{"formula": "LaPRu", "sg": "P6_3/mmc", "xc": "WC", "energy of formation [eV/atom]": -1.0}
{"formula": "ZrMo2N3", "sg": "P4/mmm", "xc": "PET-OMat-S (machine-learned potential)", "energy of formation [eV/atom]": -0.7}
{"formula": "I6Li2Ti", "sg": "R-3", "xc": "LDA", "energy of formation [eV/atom]": -1.5}
{"formula": "CoNiRu2Y8", "sg": "P422", "xc": "MACE-MPA-0 (machine-learned potential)", "energy of formation [eV/atom]": -0.2}
{"formula": "Ir2Nb3V3", "sg": "R32", "xc": "OFR2", "remark": "doubtful: it includes the strain energy of another functional's geometry", "energy of formation [eV/atom]": -0.4}
{"formula": "PdAg7", "sg": "Fm-3m", "xc": "MACE-MPA-0 (machine-learned potential)", "energy of formation [eV/atom]": 0.0}
{"formula": "C2Ge5Si3", "sg": "R3m", "xc": "r2SCAN", "energy of formation [eV/atom]": 0.5}
{"formula": "GeO4Pb", "sg": "P2_1/c", "xc": "MACE-MPA-0 (machine-learned potential)", "energy of formation [eV/atom]": -1.2}
{"formula": "Ba2SeTe", "sg": "P4/mmm", "xc": "PBEsol", "energy of formation [eV/atom]": -1.9}
{"formula": "Al5As3Bi2", "sg": "R3m", "xc": "MACE-MPA-0 (machine-learned potential)", "energy of formation [eV/atom]": -0.2}
{"formula": "Mg4ZrSnO8", "sg": "P2/m", "xc": "LDA", "remark": "doubtful: it includes the strain energy of another functional's geometry", "energy of formation [eV/atom]": -3.0}
{"formula": "CaMg3", "sg": "Fm-3m", "xc": "PBEsol", "energy of formation [eV/atom]": -0.1}
{"formula": "TaVFe4Ga2", "sg": "I4/mmm", "xc": "MACE-MPA-0 (machine-learned potential)", "energy of formation [eV/atom]": -0.2}
{"formula": "PbSr4Te5", "sg": "I4/m", "xc": "r2SCAN+rVV10", "remark": "doubtful: it includes the strain energy of another functional's geometry", "energy of formation [eV/atom]": -1.7}
{"formula": "CTiV", "sg": "P-3m1", "case": "2 + 2 superlattice", "xc": "PBEsol", "energy of formation [eV/atom]": -0.6}
{"formula": "Cr2NbW", "sg": "Fm-3m", "xc": "LDA", "energy of formation [eV/atom]": 0.0}
{"formula": "AlMoNTi", "sg": "P-6m2", "xc": "MS2", "energy of formation [eV/atom]": -0.7}
{"formula": "Ca2HfO6Zr", "sg": "C2/m", "xc": "MACE-MPA-0 (machine-learned potential)", "energy of formation [eV/atom]": -3.4}
{"formula": "ZrHfGa6", "sg": "P4/mmm", "xc": "PBEsol", "energy of formation [eV/atom]": -0.5}
{"formula": "CuScY", "sg": "I4mm", "xc": "PBEsol", "energy of formation [eV/atom]": -0.1}
{"formula": "AgAs3Au4Ba2", "sg": "P-4m2", "xc": "mBEEF", "remark": "doubtful: it includes the strain energy of another functional's geometry", "energy of formation [eV/atom]": -0.6}
{"formula": "CoCuTi2", "sg": "Imm2", "xc": "RPA@r2SCAN", "remark": "doubtful: it includes the strain energy of another functional's geometry", "energy of formation [eV/atom]": -0.1}
{"formula": "AsGa3In3Sb5", "sg": "P3m1", "xc": "HSE06", "remark": "doubtful: it includes the strain energy of another functional's geometry", "energy of formation [eV/atom]": -0.2}
{"formula": "SnTe2Zn", "sg": "P3m1", "xc": "LDA", "energy of formation [eV/atom]": -0.2}